Relaxed structures from a DFT study of Si substituting for Ta at the (10-11) twin boundary in WC-type TaN

They can include metastable forms and reference structures, such as a clean host or a free molecule. Learned potentials proposed many of the starting structures, and made any amorphous part.

A slab (128 N and 128 Ta atoms, net moment 6.9 μB), relaxed in r2SCAN with the first 32 atoms held:
256
Lattice="5.873 7.6913 0 -5.873 7.6913 0 0 0 42.07" pbc="T T F"
Ta -0.737 2.709 19.839
Ta -2.205 6.555 19.839
Ta 0.731 6.555 19.839
Ta 3.668 6.555 19.839
Ta -3.673 10.4 19.839
Ta -0.737 10.4 19.839
Ta 2.2 10.4 19.839
Ta 0.731 14.246 19.839
N -2.205 4.245 19.977
N 0.731 4.245 19.977
N -3.673 8.09 19.977
N -0.737 8.091 19.977
N 2.2 8.091 19.977
N 5.136 8.091 19.977
N -2.205 11.936 19.977
N 0.731 11.936 19.977
Ta -2.205 4.773 21.974
Ta 0.731 4.772 21.974
Ta -3.673 8.618 21.974
Ta -0.737 8.618 21.974
Ta 2.2 8.618 21.974
Ta 5.136 8.618 21.974
Ta -2.205 12.463 21.974
Ta 0.731 12.464 21.974
N -0.737 3.066 22.296
N 2.2 3.066 22.296
N -5.142 6.912 22.296
N -2.205 6.911 22.296
N 0.731 6.911 22.296
N 3.668 6.912 22.296
N -0.737 10.757 22.296
N 2.2 10.757 22.296
Ta -0.738 2.937 6.5
Ta 2.199 2.937 6.5
Ta -5.143 6.783 6.5
Ta -2.206 6.783 6.5
Ta 0.73 6.783 6.5
Ta 3.667 6.783 6.5
Ta -0.738 10.629 6.5
Ta 2.199 10.629 6.5
N -2.206 4.611 6.814
N 0.731 4.611 6.814
N -3.674 8.456 6.814
N -0.738 8.457 6.814
N 2.199 8.457 6.814
N 5.135 8.457 6.814
N -2.206 12.302 6.814
N 0.731 12.302 6.814
Ta 0.731 1.246 8.35
Ta -3.674 5.092 8.35
Ta -0.738 5.092 8.35
Ta 2.199 5.092 8.35
Ta -2.206 8.938 8.35
Ta 0.731 8.938 8.35
Ta 3.667 8.938 8.35
Ta -0.738 12.783 8.35
N -0.738 2.897 8.647
N 2.199 2.897 8.647
N -5.142 6.742 8.647
N -2.206 6.742 8.647
N 0.731 6.742 8.647
N 3.667 6.742 8.647
N -0.738 10.588 8.647
N 2.199 10.588 8.647
Ta -2.206 3.409 10.267
Ta 0.731 3.409 10.267
Ta -3.674 7.255 10.267
Ta -0.738 7.255 10.267
Ta 2.199 7.255 10.267
Ta 5.136 7.255 10.267
Ta -2.206 11.101 10.267
Ta 0.731 11.101 10.267
N 0.731 1.207 10.579
N -3.674 5.053 10.579
N -0.737 5.053 10.579
N 2.199 5.053 10.579
N -2.206 8.899 10.579
N 0.731 8.899 10.579
N 3.667 8.899 10.579
N -0.737 12.744 10.579
Ta -0.737 1.728 12.171
Ta -2.206 5.574 12.171
Ta 0.731 5.574 12.171
Ta 3.667 5.574 12.171
Ta -3.674 9.419 12.171
Ta -0.737 9.419 12.171
Ta 2.199 9.419 12.171
Ta 0.731 13.265 12.171
N -2.205 3.37 12.488
N 0.731 3.37 12.488
N -3.674 7.216 12.488
N -0.737 7.216 12.488
N 2.199 7.216 12.488
N 5.136 7.216 12.488
N -2.205 11.062 12.488
N 0.731 11.062 12.488
Ta -0.737 3.892 14.08
Ta 2.199 3.892 14.08
Ta -5.142 7.738 14.08
Ta -2.205 7.738 14.08
Ta 0.731 7.738 14.08
Ta 3.668 7.738 14.08
Ta -0.737 11.583 14.08
Ta 2.199 11.583 14.08
N -0.737 1.688 14.395
N -2.205 5.534 14.395
N 0.731 5.534 14.395
N 3.668 5.534 14.395
N -3.674 9.379 14.395
N -0.737 9.379 14.395
N 2.199 9.379 14.395
N 0.731 13.225 14.395
Ta 0.731 2.211 15.987
Ta -3.674 6.057 15.987
Ta -0.737 6.057 15.987
Ta 2.199 6.057 15.987
Ta -2.205 9.902 15.987
Ta 0.731 9.902 15.987
Ta 3.668 9.902 15.987
Ta -0.737 13.748 15.987
N -0.737 3.849 16.304
N 2.2 3.849 16.304
N -5.142 7.694 16.304
N -2.205 7.694 16.304
N 0.731 7.694 16.304
N 3.668 7.694 16.304
N -0.737 11.54 16.304
N 2.199 11.54 16.304
Ta -2.205 4.364 17.898
Ta 0.731 4.364 17.899
Ta -3.673 8.21 17.898
Ta -0.737 8.21 17.898
Ta 2.2 8.21 17.898
Ta 5.136 8.21 17.898
Ta -2.205 12.056 17.898
Ta 0.731 12.056 17.899
N 0.732 2.167 18.23
N -3.673 6.013 18.23
N -0.737 6.013 18.23
N 2.2 6.013 18.23
N -2.205 9.859 18.23
N 0.731 9.859 18.23
N 3.668 9.859 18.23
N -0.737 13.704 18.23
Ta 0.732 2.603 23.875
Ta -3.673 6.449 23.875
Ta -0.737 6.449 23.875
Ta 2.2 6.449 23.875
Ta -2.205 10.295 23.875
Ta 0.731 10.295 23.875
Ta 3.668 10.295 23.875
Ta -0.737 14.14 23.875
N -2.205 4.807 24.223
N 0.731 4.806 24.223
N 3.668 4.807 24.223
N -3.673 8.652 24.223
N -0.737 8.652 24.223
N 2.2 8.652 24.223
N 5.136 8.652 24.223
N 0.731 12.498 24.223
Ta -0.737 4.291 25.799
Ta 2.2 4.291 25.799
Ta -5.141 8.137 25.799
Ta -2.205 8.137 25.799
Ta 0.732 8.137 25.799
Ta 3.668 8.137 25.799
Ta -0.737 11.982 25.799
Ta 2.2 11.983 25.799
N 0.732 2.65 26.114
N -3.673 6.496 26.114
N -0.737 6.496 26.114
N 2.2 6.496 26.114
N -2.205 10.342 26.114
N 0.732 10.342 26.114
N 3.668 10.342 26.114
N -0.737 14.187 26.114
Ta -0.737 2.131 27.705
Ta -2.205 5.976 27.705
Ta 0.732 5.976 27.705
Ta 3.668 5.976 27.705
Ta -3.673 9.822 27.705
Ta -0.737 9.822 27.705
Ta 2.2 9.822 27.705
Ta 0.732 13.668 27.705
N -0.736 4.333 28.024
N 2.2 4.333 28.024
N -5.141 8.179 28.024
N -2.205 8.179 28.024
N 0.732 8.179 28.024
N 3.668 8.179 28.024
N -0.737 12.025 28.024
N 2.2 12.025 28.024
Ta -2.205 3.814 29.614
Ta 0.732 3.814 29.614
Ta -3.673 7.66 29.614
Ta -0.736 7.66 29.614
Ta 2.2 7.66 29.614
Ta 5.137 7.66 29.614
Ta -2.204 11.505 29.615
Ta 0.732 11.506 29.614
N -0.736 2.172 29.931
N -2.204 6.018 29.931
N 0.732 6.018 29.931
N 3.669 6.018 29.931
N -3.673 9.863 29.931
N -0.736 9.863 29.931
N 2.2 9.864 29.931
N 0.732 13.709 29.931
Ta 0.733 1.649 31.522
Ta -3.673 5.495 31.522
Ta -0.735 5.494 31.522
Ta 2.2 5.495 31.522
Ta -2.204 9.34 31.522
Ta 0.732 9.341 31.521
Ta 3.668 9.341 31.522
Ta -0.737 13.187 31.522
N -2.204 3.859 31.837
N 0.732 3.859 31.837
N -3.672 7.705 31.836
N -0.736 7.705 31.837
N 2.2 7.706 31.837
N 5.136 7.705 31.837
N -2.204 11.551 31.837
N 0.731 11.552 31.837
Ta -0.734 3.342 33.44
Ta 2.202 3.341 33.44
Ta -5.142 7.188 33.438
Ta -2.201 7.187 33.439
Ta 0.733 7.188 33.439
Ta 3.667 7.19 33.441
Ta -0.737 11.036 33.442
Ta 2.199 11.035 33.439
N 2.202 5.541 33.748
N 0.73 9.388 33.749
N 0.733 1.694 33.752
N -3.67 5.541 33.75
N -0.735 5.54 33.752
N -2.204 9.386 33.753
N 3.669 9.389 33.752
N -0.739 13.235 33.751
Ta -0.737 1.099 35.321
Ta -2.206 4.941 35.32
Ta 0.741 4.949 35.321
Ta 3.665 4.952 35.322
Ta -3.67 8.779 35.32
Ta -0.729 8.795 35.324
Ta 2.193 8.801 35.319
Ta 0.732 12.642 35.317
N -0.73 3.509 35.573
N 2.204 3.506 35.566
N -5.143 7.35 35.569
N 0.734 7.349 35.568
N -2.197 7.351 35.571
N 3.661 7.361 35.575
N -0.735 11.202 35.577
N 2.196 11.199 35.573

A slab (128 N, 1 Si and 127 Ta atoms), relaxed in r2SCAN with the first 32 atoms held:
256
Lattice="5.873 7.6913 0 -5.873 7.6913 0 0 0 42.07" pbc="T T F"
Ta -0.737 2.709 19.839
Ta -2.205 6.555 19.839
Ta 0.731 6.555 19.839
Ta 3.668 6.555 19.839
Ta -3.673 10.4 19.839
Ta -0.737 10.4 19.839
Ta 2.2 10.4 19.839
Ta 0.731 14.246 19.839
N -2.205 4.245 19.977
N 0.731 4.245 19.977
N -3.673 8.09 19.977
N -0.737 8.091 19.977
N 2.2 8.091 19.977
N 5.136 8.091 19.977
N -2.205 11.936 19.977
N 0.731 11.936 19.977
Ta -2.205 4.773 21.974
Ta 0.731 4.772 21.974
Ta -3.673 8.618 21.974
Ta -0.737 8.618 21.974
Ta 2.2 8.618 21.974
Ta 5.136 8.618 21.974
Ta -2.205 12.463 21.974
Ta 0.731 12.464 21.974
N -0.737 3.066 22.296
N 2.2 3.066 22.296
N -5.142 6.912 22.296
N -2.205 6.911 22.296
N 0.731 6.911 22.296
N 3.668 6.912 22.296
N -0.737 10.757 22.296
N 2.2 10.757 22.296
Ta -0.737 2.942 6.495
Ta 2.199 2.942 6.495
Ta -5.142 6.788 6.495
Ta -2.206 6.788 6.495
Ta 0.731 6.788 6.495
Ta 3.667 6.788 6.495
Ta -0.737 10.634 6.495
Ta 2.199 10.634 6.495
N -2.205 4.613 6.815
N 0.731 4.613 6.815
N -3.674 8.459 6.815
N -0.737 8.459 6.815
N 2.199 8.459 6.815
N 5.136 8.459 6.815
N -2.205 12.305 6.815
N 0.731 12.305 6.815
Ta 0.731 1.248 8.349
Ta -3.674 5.094 8.349
Ta -0.737 5.094 8.349
Ta 2.199 5.094 8.349
Ta -2.205 8.94 8.349
Ta 0.731 8.94 8.349
Ta 3.668 8.94 8.349
Ta -0.737 12.785 8.349
N -0.737 2.898 8.646
N 2.199 2.898 8.646
N -5.142 6.744 8.646
N -2.205 6.744 8.646
N 0.731 6.744 8.646
N 3.668 6.744 8.646
N -0.737 10.59 8.646
N 2.199 10.59 8.646
Ta -2.205 3.411 10.267
Ta 0.731 3.411 10.267
Ta -3.674 7.256 10.267
Ta -0.737 7.256 10.267
Ta 2.199 7.256 10.267
Ta 5.136 7.256 10.267
Ta -2.205 11.102 10.267
Ta 0.731 11.102 10.267
N 0.731 1.209 10.579
N -3.674 5.054 10.579
N -0.737 5.054 10.579
N 2.199 5.054 10.579
N -2.205 8.9 10.579
N 0.731 8.9 10.579
N 3.668 8.9 10.579
N -0.737 12.746 10.579
Ta -0.737 1.728 12.171
Ta -2.205 5.574 12.171
Ta 0.731 5.574 12.171
Ta 3.668 5.574 12.171
Ta -3.674 9.42 12.171
Ta -0.737 9.42 12.171
Ta 2.199 9.42 12.171
Ta 0.731 13.265 12.171
N -2.205 3.371 12.488
N 0.731 3.371 12.488
N -3.674 7.217 12.488
N -0.737 7.217 12.488
N 2.2 7.217 12.488
N 5.136 7.217 12.488
N -2.205 11.062 12.488
N 0.731 11.062 12.488
Ta -0.737 3.892 14.08
Ta 2.2 3.892 14.08
Ta -5.142 7.738 14.08
Ta -2.205 7.738 14.08
Ta 0.731 7.738 14.08
Ta 3.668 7.738 14.08
Ta -0.737 11.584 14.08
Ta 2.2 11.584 14.08
N -0.737 1.688 14.395
N -2.205 5.534 14.395
N 0.731 5.534 14.395
N 3.668 5.534 14.395
N -3.673 9.38 14.395
N -0.737 9.38 14.395
N 2.2 9.38 14.395
N 0.731 13.225 14.395
Ta 0.731 2.211 15.987
Ta -3.673 6.057 15.987
Ta -0.737 6.057 15.987
Ta 2.2 6.057 15.987
Ta -2.205 9.902 15.987
Ta 0.731 9.902 15.987
Ta 3.668 9.902 15.987
Ta -0.737 13.748 15.987
N -0.737 3.849 16.304
N 2.2 3.849 16.304
N -5.142 7.695 16.304
N -2.205 7.695 16.304
N 0.731 7.695 16.304
N 3.668 7.695 16.304
N -0.737 11.54 16.304
N 2.2 11.54 16.304
Ta -2.205 4.364 17.898
Ta 0.731 4.364 17.898
Ta -3.673 8.21 17.898
Ta -0.737 8.21 17.898
Ta 2.2 8.21 17.898
Ta 5.136 8.21 17.898
Ta -2.205 12.056 17.898
Ta 0.731 12.056 17.898
N 0.732 2.167 18.231
N -3.673 6.013 18.231
N -0.737 6.013 18.231
N 2.2 6.013 18.231
N -2.205 9.859 18.23
N 0.731 9.859 18.23
N 3.668 9.859 18.23
N -0.737 13.704 18.231
Ta 0.732 2.603 23.875
Ta -3.673 6.449 23.875
Ta -0.737 6.449 23.875
Ta 2.2 6.449 23.875
Ta -2.205 10.295 23.875
Ta 0.731 10.295 23.875
Ta 3.668 10.295 23.875
Ta -0.737 14.14 23.875
N -2.205 4.807 24.223
N 0.732 4.806 24.223
N 3.668 4.806 24.223
N -3.673 8.652 24.223
N -0.737 8.652 24.223
N 2.2 8.652 24.223
N 5.136 8.652 24.223
N 0.731 12.498 24.223
Ta -0.736 4.291 25.799
Ta 2.2 4.291 25.799
Ta -5.141 8.137 25.799
Ta -2.205 8.137 25.798
Ta 0.731 8.137 25.799
Ta 3.668 8.137 25.799
Ta -0.737 11.983 25.799
Ta 2.2 11.983 25.798
N 0.732 2.651 26.114
N -3.673 6.496 26.113
N -0.736 6.496 26.114
N 2.2 6.495 26.114
N -2.205 10.342 26.114
N 0.732 10.342 26.113
N 3.668 10.342 26.113
N -0.737 14.187 26.114
Ta -0.736 2.131 27.705
Ta -2.205 5.977 27.705
Ta 0.732 5.975 27.706
Ta 3.668 5.975 27.706
Ta -3.673 9.823 27.707
Ta -0.737 9.822 27.705
Ta 2.2 9.822 27.704
Ta 0.732 13.669 27.705
N -0.735 4.334 28.023
N 2.2 4.333 28.025
N -5.14 8.18 28.023
N -2.205 8.18 28.023
N 0.732 8.178 28.022
N 3.668 8.178 28.022
N -0.738 12.025 28.023
N 2.2 12.025 28.022
Ta -2.204 3.815 29.612
Ta 0.734 3.813 29.619
Ta -3.673 7.66 29.614
Ta -0.736 7.661 29.613
Ta 2.2 7.657 29.613
Ta 5.137 7.661 29.613
Ta -2.207 11.504 29.619
Ta 0.731 11.506 29.612
N -0.736 2.173 29.929
N -2.205 6.019 29.928
N 0.735 6.015 29.934
N 3.665 6.015 29.934
N -3.673 9.865 29.931
N -0.736 9.864 29.929
N 2.2 9.862 29.924
N 0.733 13.71 29.928
Ta 0.729 1.654 31.531
Ta -3.672 5.499 31.521
Ta -0.739 5.5 31.52
Ta 2.201 5.487 31.538
Ta -2.201 9.345 31.531
Ta 0.734 9.338 31.512
Ta 3.667 9.338 31.512
Ta -0.733 13.191 31.52
N -2.206 3.856 31.826
N -3.672 7.701 31.847
N -0.735 7.705 31.827
N 2.201 7.701 31.834
N 5.137 7.705 31.827
N 0.734 11.548 31.826
N 0.746 3.852 31.854
N -2.218 11.544 31.854
Ta -0.732 3.336 33.423
Ta -5.119 7.192 33.446
Ta -2.225 7.192 33.446
Ta 0.726 7.2 33.429
Ta 3.675 7.2 33.429
Ta -0.74 11.027 33.423
Ta 2.201 11.028 33.426
Ta 2.201 3.301 33.505
N 0.659 1.728 33.682
N -3.672 5.525 33.739
N -0.75 5.549 33.709
N 2.201 5.566 33.725
N -2.131 9.419 33.681
N -0.722 13.24 33.709
N 0.724 9.384 33.763
N 3.677 9.384 33.763
Ta -0.667 1.081 35.305
Ta -2.188 4.897 35.318
Ta 0.676 5.007 35.334
Ta 3.726 5.007 35.334
Ta -0.804 8.772 35.305
Ta 2.2 8.821 35.319
Ta 0.717 12.589 35.318
N -0.721 3.506 35.557
N -5.199 7.09 35.633
N -2.145 7.087 35.633
N 0.71 7.37 35.554
N 3.691 7.37 35.554
N -0.75 11.197 35.557
N 2.201 11.191 35.585
Si -3.671 7.996 35.681
N 2.201 3.974 35.85
